Simulation summary

4H-SiC, interstitial cobalt atom (Co_i), 4H stacking, charge +1, 2 unpaired electrons, free carriers not scattering phonons, defect concentration 1×10²⁰ /cm³ | HSE06 (partly with r2SCAN force constants) + T-matrix and Boltzmann transport (remark: the same calculation in r2SCAN missed its lab check on dopants that give free carriers; the defect's scattering is probably a little low; leaves out scattering by the defect's spin or reorientation) | mode-averaged phonon-defect scattering rate at ν = 2 THz 0.39 ns⁻¹ | mode-averaged phonon-defect scattering rate at ν = 3 THz 2.6 ns⁻¹ | mode-averaged phonon-defect scattering rate at ν = 4 THz 15 ns⁻¹ | mode-averaged phonon-defect scattering rate at ν = 6 THz 190 ns⁻¹ | mode-averaged phonon-defect scattering rate at ν = 8 THz 88 ns⁻¹ | mode-averaged phonon-defect scattering rate at ν = 12 THz 110 ns⁻¹
ZnInGaO4 [R3m], niobium substitutional on indium (Nb_In), ordered approximant, net defect charge +2 e, 1×10²⁶ defects/m³, e-ph scattering omitted | PBEsol (partly with r2SCAN force constants) + T-matrix and Boltzmann transport (remark: the same calculation in r2SCAN missed its lab check on dopants that give free carriers; the defect's scattering is probably a little low; the change in the bonds probably reaches beyond the atoms calculated; the real, disordered material conducts heat much less well) | mode-averaged phonon-defect scattering rate at ν = 1 THz 0.50 ns⁻¹ | mode-averaged phonon-defect scattering rate at ν = 1.5 THz 3.8 ns⁻¹ | mode-averaged phonon-defect scattering rate at ν = 2 THz 60 ns⁻¹
wurtzite GaN, lead substitutional on gallium (Pb_Ga), -1 charge state, 1 × 10²⁰ defects per cm³, excluding phonon scattering by free carriers | r2SCAN + T-matrix and Boltzmann transport (remark: this method missed its lab check on dopants that give free carriers; the defect's scattering is probably a little low) | mode-averaged phonon-defect scattering rate at ν = 1 THz 0.60 ns⁻¹ | mode-averaged phonon-defect scattering rate at ν = 1.5 THz 7.7 ns⁻¹ | mode-averaged phonon-defect scattering rate at ν = 2 THz 260 ns⁻¹ | mode-averaged phonon-defect scattering rate at ν = 3 THz 61 ns⁻¹ | mode-averaged phonon-defect scattering rate at ν = 4 THz 63 ns⁻¹ | mode-averaged phonon-defect scattering rate at ν = 6 THz 76 ns⁻¹